Calculations on BaCdSTe (space group #36) with vdW-DF-cx yield a theoretical band gap of 1.33 eV.
Calculations on AsBr3La3 (space group #221) with r²SCAN+rVV10 yield a theoretical band gap of 0.00 eV.
With HSE06, we obtain for P2RbS6Sb (space group #4) a theoretical band gap of 3.12 eV.
In experiments on Ga2Se3 (Cc), the band gap is 1.96 eV (β, 300 K, indirect, electroabsorption). Calculations on monoclinic gallium(III) selenide with HSE06 yield a theoretical band gap of 2.12 eV.
In experiments on Sb2O3 (Fd-3m), the band gap is 4.2 eV (senarmontite). With r²SCAN+rVV10, we obtain for senarmontite (antimony trioxide) a theoretical band gap of 3.40 eV.
With HSE06, we obtain for KSbSn3Te5 (space group #166) a theoretical band gap of 0.38 eV.
With r²SCAN, we obtain for BaMg3Rh2 (space group #129) a theoretical band gap of 0.00 eV.
Calculations on GePbSe4Sr (space group #40) with G0W0 with spin-orbit coupling yield a theoretical band gap of 2.38 eV.
Calculations on LiCl3·2H2O (space group #10) with HSE06 yield a theoretical band gap of 3.80 eV.
Calculations on O6TeThZn (space group #163) with HSE06 yield a theoretical band gap of 5.13 eV.
With G0W0 with spin-orbit coupling, we obtain for BrI3Tl2 (space group #107) a theoretical band gap of 2.63 eV.
Calculations on B2 LuRh with r²SCAN yield a theoretical band gap of 0.00 eV.
With r²SCAN+rVV10, we obtain for D019 YAl3 (space group P63/mmc) a theoretical band gap of 0.00 eV.
With r²SCAN, we obtain for Al2Ge3Mg (space group #10) a theoretical band gap of 0.00 eV.
Calculations on CsAlCl4 (space group Pnma) with HSE06 yield a theoretical band gap of 6.98 eV.
With HSE06, we obtain for LiORb (space group #62) a theoretical band gap of 3.85 eV.